* ScPt4Al (Cmcm): r2SCAN ΔEf -1.04 eV per atom
* NiSn₆Y₂(041) (No. 65), spin polarisation off: r2SCAN workfunction 3.94 eV
* K3LiSi4 (Pnma): HSE06 computed smallest direct gap 2.04 eV
* La2Po2O7 (Fd-3m): r2SCAN ΔEf -2.31 eV per atom